clean GaAs(001) β2(2×4), neutral Mg atom on Ga's site, A = 2.55 nm² per surface cell / rev-vdW-DF2//r2SCAN+rVV10 (remark: r2SCAN+rVV10 missed its lab check; a carrier lies partly on the slab's underside; may include the trapping of the dopant's carrier) / segregation energy from layer 6 to a fourfold site in layer 2, negative if favored 0.08 eV / ΔE<sub>seg</sub>(6→2, 3-fold site), negative = favourable -0.06 eV / ΔE<sub>seg</sub> (L6 → L4), <0 favourable -0.09 eV
bare A face of GaAs(111) reconstructed with 2×2 periodicity, neutral Bi atom on As's site, A = 1.66 nm² per surface cell / r2SCAN+rVV10 (remark: this method missed its lab check) / segregation energy from layer 6 to a fourfold site in layer 2, negative if favored -0.37 eV / ΔE<sub>seg</sub>(6→2, 3-fold site), negative = favourable -0.67 eV / ΔE<sub>seg</sub> (L6 → L4), <0 favourable -0.10 eV